First-principles data

formula; symmetry; theory; result; experiment
RbYZnS3; Cmcm; r2SCAN+rVV10; "crystallographic density D_x 3.69 g/cc; energy above the lowest-energy combination of other phases 8 meV/atom; cohesion energy 4.45 eV/atom"; -
Zr3AgN; Pm-3m; DFT (r2SCAN); "crystallographic density D_x 7.37 g/cc; energy above the lowest-energy combination of other phases 55 meV/atom; cohesion energy 5.78 eV/atom; DOS at E_F 0.51 per eV per atom"; -
ScPd2Si; Pnma; DFT (r2SCAN); "crystallographic density D_x 7.40 g/cc; energy above the lowest-energy combination of other phases -7 meV/atom; cohesion energy 5.18 eV/atom; DOS at E_F 0.41 per eV per atom"; -
Zn2NI; Pnma; r2SCAN+rVV10; "crystallographic density D_x 5.78 g/cc; energy above the lowest-energy combination of other phases -60 meV/atom; cohesion energy 2.76 eV/atom"; -
Al15Ge16WO48; P312; DFT (r2SCAN); "crystallographic density D_x 4.43 g/cc; energy above the lowest-energy combination of other phases 62 meV/atom; cohesion energy 5.64 eV/atom"; -
LiCaBr3; P21/m; r2SCAN+rVV10; "crystallographic density D_x 3.29 g/cc; energy above the lowest-energy combination of other phases 15 meV/atom; cohesion energy 3.71 eV/atom"; -
Ti6CN2; C2/m; DFT (r2SCAN); "crystallographic density D_x 4.78 g/cc; energy above the lowest-energy combination of other phases 34 meV/atom; cohesion energy 6.23 eV/atom; DOS at E_F 0.82 per eV per atom"; -
GaGeTe; R-3m; optB86b-vdW; "crystallographic density D_x 5.31 g/cc; energy above the lowest-energy combination of other phases 1 meV/atom"; density 5.46 g/cm³ (rhombohedral, calculated from lattice parameters, X-ray)
CoRuO4; Cmmm; DFT (r2SCAN); "crystallographic density D_x 6.55 g/cc; energy above the lowest-energy combination of other phases -10 meV/atom; cohesion energy 4.92 eV/atom; DOS at E_F 0.17 per eV per atom"; -
ZrNbB2; Amm2; DFT (r2SCAN); "crystallographic density D_x 6.86 g/cc; cohesion energy 6.91 eV/atom; DOS at E_F 0.347 per eV per atom"; -
HfSiO4; I41/amd; r2SCAN+rVV10; "crystallographic density D_x 7.01 g/cc; energy above the lowest-energy combination of other phases -52 meV/atom; cohesion energy 7.33 eV/atom"; density 6.97 g/cm³ (hafnon, calculated from X-ray cell, synthetic)
YSc2N3; P-3m1; DFT (r2SCAN); "crystallographic density D_x 4.91 g/cc; energy above the lowest-energy combination of other phases 54 meV/atom; cohesion energy 6.48 eV/atom"; -
Sc3AsTe3; P21/m; r2SCAN+rVV10; "crystallographic density D_x 5.27 g/cc; energy above the lowest-energy combination of other phases 49 meV/atom; cohesion energy 4.74 eV/atom; DOS at E_F 0.11 per eV per atom"; -
Y4Ge3; I-43d; DFT (r2SCAN); "crystallographic density D_x 5.50 g/cc; energy above the lowest-energy combination of other phases -33 meV/atom; cohesion energy 5.03 eV/atom; DOS at E_F 0.05 per eV per atom"; -
olivine-type NaGdGeO4; -; DFT (r2SCAN); "crystallographic density D_x 5.28 g/cc; energy above the lowest-energy combination of other phases -31 meV/atom; cohesion energy 5.54 eV/atom"; -
W15MoB16; C2; DFT (r2SCAN); "crystallographic density D_x 15.19 g/cc; energy above the lowest-energy combination of other phases 14 meV/atom; cohesion energy 7.38 eV/atom; DOS at E_F 0.38 per eV per atom"; -
AlHf3N4; Pm-3m; r2SCAN+rVV10; "crystallographic density D_x 11.58 g/cc; energy above the lowest-energy combination of other phases 296 meV/atom; cohesion energy 7.00 eV/atom; DOS at E_F 0.27 per eV per atom"; -
Nb2PdIn; I4/mmm; DFT (r2SCAN); "crystallographic density D_x 9.62 g/cc; cohesion energy 5.07 eV/atom; DOS at E_F 0.635 per eV per atom"; -
K2AgNbS4; Fddd; DFT (r2SCAN); "crystallographic density D_x 3.02 g/cc; energy above the lowest-energy combination of other phases -2 meV/atom; cohesion energy 4.02 eV/atom"; -
BaThN2; P63/mmc; r2SCAN+rVV10; "crystallographic density D_x 8.49 g/cc; energy above the lowest-energy combination of other phases -103 meV/atom; cohesion energy 6.04 eV/atom"; -
BaPd2Ga; Pmmn; r2SCAN+rVV10; "crystallographic density D_x 7.52 g/cc; energy above the lowest-energy combination of other phases 8 meV/atom; cohesion energy 4.25 eV/atom; DOS at E_F 0.32 per eV per atom"; -
Zr3V(P2O7)4; P1; DFT (r2SCAN); "crystallographic density D_x 2.96 g/cc; energy above the lowest-energy combination of other phases 24 meV/atom; cohesion energy 5.94 eV/atom"; -
Np2Ir3Ge; P63/mmc; DFT (r2SCAN); "crystallographic density D_x 17.35 g/cc; energy above the lowest-energy combination of other phases -23 meV/atom; cohesion energy 6.46 eV/atom; DOS at E_F 0.60 per eV per atom"; -
CsYHgSe3; Cmcm; r2SCAN+rVV10; "crystallographic density D_x 5.90 g/cc; energy above the lowest-energy combination of other phases -12 meV/atom; cohesion energy 3.78 eV/atom"; density 5.954 g/cm³ (orthorhombic, calculated from X-ray cell)